DFT results

With PET-OMat-S (machine-learned potential), we obtain for Heusler TiCo$_{2}$Sn (Fm$\bar{3}$m) (under uniaxial strain of +2% in the [110] direction, other dimensions fixed) a strain-induced change in total energy of 4.795 meV atom⁻¹ and a uniaxial stress (+ tensile, − compressive) of 5.381 GPa.

With non-SCC DFTB (tight binding), we obtain for beta-cristobalite SiO$_{2}$ (I$\bar{4}$2d) ((001) biaxial strain, ε = +1%) a strain-induced change in total energy of 0.344 meV atom⁻¹ and a mean in-plane stress (negative in compression) of 0.398 GPa.

With PBEsol, we obtain for wurtzite GaSb (P63mc) (+2% biaxial strain in the (10-10) plane) a strain-induced change in total energy of 6.942 meV atom⁻¹ and a mean in-plane stress (negative in compression) of 2.046 GPa.

Calculations on TiNbAl$_{6}$ (Cmmm) (-1.5% axial strain in the [100] direction) with PET-OMat-S (machine-learned potential) yield a strain-induced change in total energy of 2.913 meV atom⁻¹ and a uniaxial stress (+ tensile, − compressive) of -4.018 GPa.

With PBE, we obtain for Ga2Al2SbAs3 (Cm) (+0.75% biaxial strain in the (010) plane) a strain-induced change in total energy of 1.061 meV atom⁻¹ and a mean in-plane stress (negative in compression) of 0.954 GPa.

Calculations on ordered HgS$_{0.5}$Te$_{0.5}$ (P$\bar{4}$m2) ((001) biaxial strain, ε = +1%) with PBE yield a strain-induced change in total energy of 0.725 meV atom⁻¹ and a mean in-plane stress (negative in compression) of 0.378 GPa.

Calculations on Hf3ZrO8 (P-4m2) (-2% biaxial strain in the (100) plane) with PBE yield a strain-induced change in total energy of 8.472 meV atom⁻¹ and a mean in-plane stress (negative in compression) of -5.985 GPa.

Calculations on BaHfN$_{2}$ (R3m) (+2.4% (0001) biaxial strain, out-of-plane dimension fixed) with PBEsol yield a strain-induced change in total energy of 13.95 meV atom⁻¹ and a mean in-plane stress (negative in compression) of 4.649 GPa.

With PET-OMAD-S (machine-learned potential), we obtain for hexagonal CsMgCl$_{3}$ ((0001) biaxial strain, ε = -4.5%) a strain-induced change in total energy of 16.09 meV atom⁻¹ and a mean in-plane stress (negative in compression) of -2.411 GPa.

Calculations on Cd3Se3O10 (P21) (-3% biaxial strain in the (010) plane) with PET-MAD-S 1.6 (machine-learned potential) yield a strain-induced change in total energy of 7.812 meV atom⁻¹ and a mean in-plane stress (negative in compression) of -3.046 GPa.

Calculations on RbNb$_{2}$O$_{5}$ (Cmmm) ((001) biaxial strain, ε = -2.25%) with r2SCAN (remark: doubtful) yield a strain-induced change in total energy of 19.98 meV atom⁻¹.

Calculations on ordered W$_{0.75}$Mo$_{0.25}$S$_{0.5}$Se$_{1.5}$ (P3m1) (-3% axial strain in the [1$\bar{1}$00] direction) with PET-OMAD-S+D3(BJ) (machine-learned potential) yield a strain-induced change in total energy of 11.10 meV atom⁻¹ and a uniaxial stress (+ tensile, − compressive) of -6.612 GPa.

With rigid-ion Morse (force field), we obtain for cuprite (Cu$_{2}$O) ((111) biaxial strain, ε = -1.2%) a strain-induced change in total energy of 1.016 meV atom⁻¹ and a mean in-plane stress (negative in compression) of -0.984 GPa.

Calculations on TaWC$_{2}$ (R$\bar{3}$m) (under uniaxial strain of +3.6% in the [0001] direction, other dimensions fixed) with PET-OMat-S (machine-learned potential) yield a strain-induced change in total energy of 21.98 meV atom⁻¹ and a uniaxial stress (+ tensile, − compressive) of 17.35 GPa.

With PET-OMAD-S (machine-learned potential), we obtain for ordered Hf$_{0.25}$Ti$_{0.75}$ (P4/mmm) ([110], [001] shear strain component = +6.75%) a strain-induced change in total energy of 11.72 meV atom⁻¹ and a shear component of the stress tensor of 3.147 GPa.

Calculations on rock-salt AlN ((111) biaxial strain, ε = -1.6%) with r2SCAN yield a strain-induced change in total energy of 10.86 meV atom⁻¹ and a mean in-plane stress (negative in compression) of -13.30 GPa.

Calculations on magnetite (Fe3O4) (Fd-3m) (+1.6% biaxial strain in the (001) plane) with SevenNet-0 (machine-learned potential) yield a strain-induced change in total energy of 2.165 meV atom⁻¹ and a mean in-plane stress (negative in compression) of 1.931 GPa.

With r2SCAN, we obtain for ordered Zr$_{0.5}$Ti$_{0.5}$NbN$_{2}$ (R3m) ((0001) biaxial strain, ε = +2%) (remark: doubtful) a strain-induced change in total energy of 11.88 meV atom⁻¹.

Calculations on a sheet of WS2 (-1% biaxial strain in its plane) with PET-MAD-S 1.6 (machine-learned potential) yield a strain-induced change in total energy of 3.721 meV atom⁻¹ and a mean normal membrane stress (tension positive) of -2.042 N/m.

Calculations on ordered InP$_{0.125}$As$_{0.875}$ (I$\bar{4}$2m) ((110) biaxial strain, ε = -0.75%) with GFN1-xTB (tight binding) yield a strain-induced change in total energy of 0.672 meV atom⁻¹ and a mean in-plane stress (negative in compression) of -0.521 GPa.

Calculations on ordered PbS$_{0.2}$Te$_{0.8}$ (I4/mmm) (+2% (001) biaxial strain, out-of-plane dimension fixed) with MACE-MPA-0 (machine-learned potential) yield a strain-induced change in total energy of 8.048 meV atom⁻¹ and a mean in-plane stress (negative in compression) of 1.799 GPa.

With PET-MAD-S 1.6 (machine-learned potential), we obtain for ordered Mg$_{0.25}$Cd$_{0.25}$Zn$_{0.5}$S (Pm) (+3% (001) biaxial strain, out-of-plane dimension fixed) a strain-induced change in total energy of 17.20 meV atom⁻¹ and a mean in-plane stress (negative in compression) of 3.999 GPa.

With GFN1-xTB (tight binding), we obtain for TiO$_{2}$ (Fd$\bar{3}$m) (-2.4% axial strain in the [001] direction) a strain-induced change in total energy of 1.231 meV atom⁻¹ and a uniaxial stress (+ tensile, − compressive) of -0.739 GPa.

With PBE, we obtain for Mg3SbBi (P3m1) (-0.8% biaxial strain in the (0001) plane) a strain-induced change in total energy of 0.552 meV atom⁻¹ and a mean in-plane stress (negative in compression) of -0.719 GPa.